Sr$_{3}$Mg [P4/mmm] | r²SCAN | shortest Sr–Mg distance 3.64 angstrom | NN Sr–Sr separation 4.13 angstrom
TlBa2ReN4 [P21/m] | r²SCAN | shortest Re–N distance 1.79 angstrom | shortest Tl–N distance 2.43 angstrom | shortest Ba–N distance 2.70 angstrom
MgCdPo$_{2}$ [R3m] | r²SCAN+rVV10 | shortest Mg–Po distance 2.87 angstrom | shortest Cd–Po distance 2.90 angstrom
Ba$_{3}$PoO$_{6}$ [P2$_{1}$/c] | r²SCAN | shortest Po–O distance 2.05 angstrom | shortest Ba–O distance 2.56 angstrom
CsPbMnCl$_{6}$ [P1] | r²SCAN+U+rVV10 | shortest Mn–Cl distance 2.25 angstrom | shortest Pb–Cl distance 2.74 angstrom | shortest Cs–Cl distance 3.40 angstrom
BaCaAu$_{2}$Al$_{2}$ [P$\bar{3}$m1] | r²SCAN | shortest Au–Al distance 2.65 angstrom | shortest Ca–Al distance 3.11 angstrom | shortest Ba–Au distance 3.66 angstrom
NiSe (nickel selenide) [R$\bar{3}$m] | r²SCAN+rVV10 | shortest Ni–Se distance 2.30 angstrom
NaTl$_{2}$NpS$_{4}$ [P2/m] | r²SCAN+rVV10 | shortest Np–S distance 2.52 angstrom | shortest Na–S distance 2.80 angstrom | shortest Tl–S distance 3.07 angstrom
Ti$_{2}$CuSi$_{2}$ [C2/m] | r²SCAN | shortest Cu–Si distance 2.25 angstrom | shortest Ti–Si distance 2.60 angstrom
LiMnP$_{2}$O$_{7}$ [C2] | r²SCAN+U | shortest P–O distance 1.50 angstrom | shortest Mn–O distance 1.89 angstrom | shortest Li–O distance 1.98 angstrom
Ti$_{12}$ZnIn$_{3}$ [P4/mmm] | r²SCAN | NN Ti–Ti separation 2.85 angstrom | shortest Ti–Zn distance 2.85 angstrom | shortest Ti–In distance 2.96 angstrom
TlRhF$_{6}$ [C2/m] | r²SCAN+rVV10 | shortest Rh–F distance 1.96 angstrom | shortest Tl–F distance 2.16 angstrom
FrLi3Te2 [C2/m] | r²SCAN+rVV10 | shortest Li–Te distance 2.62 angstrom | NN Li–Li separation 2.69 angstrom | shortest Fr–Li distance 3.94 angstrom
ReO3-type scandium fluoride | r²SCAN | shortest Sc–F distance 2.01 angstrom
CsPbDyI$_{6}$ [P312] | r²SCAN+rVV10 | shortest Dy–I distance 3.03 angstrom | shortest Pb–I distance 3.21 angstrom | shortest Cs–I distance 3.75 angstrom
Ba$_{4}$SrCa [P2/m] | r²SCAN | NN Ba–Ba separation 4.12 angstrom | shortest Ba–Ca distance 4.22 angstrom | NN Sr–Sr separation 4.25 angstrom
Li4FeH6 [R-3c] | r²SCAN | shortest Fe–H distance 1.60 angstrom | shortest Li–H distance 1.95 angstrom
Cs$_{3}$MnF$_{7}$ [P4/mbm] | r²SCAN+U | shortest Mn–F distance 1.81 angstrom | shortest Cs–F distance 2.99 angstrom
SrZn2In [Pmma] | r²SCAN | NN Zn–Zn separation 2.63 angstrom | shortest Zn–In distance 2.84 angstrom | shortest Sr–Zn distance 3.19 angstrom
Ba$_{2}$In$_{4}$Sn$_{3}$Ge [P$\bar{4}$m2] | r²SCAN | shortest In–Sn distance 2.86 angstrom | shortest In–Ge distance 2.91 angstrom | shortest Ba–Sn distance 3.71 angstrom
Pa$_{9}$O$_{2}$N$_{14}$ [P$\bar{3}$] | r²SCAN | shortest Pa–N distance 2.24 angstrom | shortest Pa–O distance 2.30 angstrom
CsLiAg$_{2}$Cl$_{4}$ [I$\bar{4}$2m] | r²SCAN+rVV10 | shortest Li–Cl distance 2.34 angstrom | shortest Ag–Cl distance 2.63 angstrom | shortest Cs–Cl distance 3.32 angstrom
ZrAg$_{5}$ [C2/m] | r²SCAN | NN Ag–Ag separation 2.87 angstrom | shortest Zr–Ag distance 2.92 angstrom
LiBaAcO$_{3}$ [Cmcm] | r²SCAN | shortest Li–O distance 1.89 angstrom | shortest Ac–O distance 2.51 angstrom | shortest Ba–O distance 2.81 angstrom
ZnPt(CN)6 [Fm-3m] | r²SCAN | shortest C–N distance 1.15 angstrom | shortest Pt–C distance 2.01 angstrom | shortest Zn–N distance 2.12 angstrom
Ba3OsO7 [P4/mbm] | r²SCAN | shortest Os–O distance 1.85 angstrom | shortest Ba–O distance 2.68 angstrom
MgGaAl6 [Amm2] | r²SCAN | NN Al–Al separation 2.81 angstrom | shortest Ga–Al distance 2.81 angstrom | shortest Mg–Ga distance 2.85 angstrom
SrPtCu$_{2}$ [R3m] | r²SCAN | shortest Pt–Cu distance 2.50 angstrom | NN Cu–Cu separation 2.51 angstrom | shortest Sr–Cu distance 2.89 angstrom
Y5Ir2Ga [I4/mcm] | r²SCAN | shortest Y–Ir distance 2.85 angstrom | shortest Y–Ga distance 3.24 angstrom
PbMnCl6 [R-3m] | r²SCAN+U+rVV10 | shortest Mn–Cl distance 2.28 angstrom | shortest Pb–Cl distance 2.99 angstrom
CoZr$_{6}$N$_{4}$ [Cmcm] | r²SCAN | shortest Zr–N distance 2.24 angstrom | shortest Co–Zr distance 2.55 angstrom
Ba$_{6}$NiZn [P$\bar{3}$1c] | r²SCAN | shortest Ba–Ni distance 3.11 angstrom | shortest Ba–Zn distance 3.38 angstrom